Computed values

| Compound | System | Functional | Remark | ΔE‡ (from the adsorbed state) [eV] |
|---|---|---|---|---|
| (111)-oriented TiN terminated by a full monolayer of fluorine instead of the next plane of nitrogen | reaction F* + MoO2Cl2 → MoO2FCl2* (bound by one of its O in the place of that F), 0.93 nm² cell | r²SCAN+rVV10 | this method missed its lab check on barriers; a higher saddle may lie on the way; includes a rearrangement of the surface; the saddle may be that of another motion | 0.02 |